DFT results

reaction AsF₂Cl(g) + e⁻ → AsFCl(g) + F⁻(g)
functional: B2GP-PLYP-D3(BJ)//ωB97X-D3(BJ)
remark: not checked against measurements
thermochemical threshold at 0 K: 1.34 eV

ionizing electron–YCl₃(PH₃) collision in the gas phase that yields the YCl₃ cation, a neutral PH₃ fragment and 2 free electrons
functional: PBE0-D3(BJ)//ωB97X-D3(BJ)
remark: not checked against measurements
thermochemical threshold at 0 K: 11.27 eV

gas-phase dissociative electron attachment e⁻ + GeMe3(iPr) → GeMe2(iPr) + CH3⁻
functional: ωB97M-V//ωB97X-D3(BJ)
remark: not checked against measurements
thermochemical threshold at 0 K: 3.39 eV

reaction PFBr₂(g) + e⁻ → PFBr(g) + Br⁻(g)
functional: ωB97M-V//ωB97X-D3(BJ)
remark: not checked against measurements
thermochemical threshold at 0 K: -0.49 eV

the gas-phase dissociative electron attachment e⁻ + AlH2I → AlH2⁻ + I
functional: CCSD(T)//ωB97X-D3(BJ)
remark: not checked against measurements
thermochemical threshold at 0 K: 2.47 eV

reaction GaCl₂I(g) + e⁻ → GaClI(g) + Cl⁻(g)
functional: r2SCAN-D4//ωB97X-D3(BJ)
remark: not checked against measurements
thermochemical threshold at 0 K: 0.41 eV

gas-phase dissociative ionization e⁻ + MoCp2Cl2 → MoCp2Cl + Cl⁺ + 2 e⁻
functional: PBE0-D3(BJ)//ωB97X-D3(BJ)
remark: not checked against measurements
thermochemical threshold at 0 K: 15.84 eV

the gas-phase dissociative ionization e⁻ + ZnClI → ZnCl + I⁺ + 2 e⁻
functional: PBE0-D3(BJ)//ωB97X-D3(BJ)
remark: not checked against measurements
thermochemical threshold at 0 K: 13.60 eV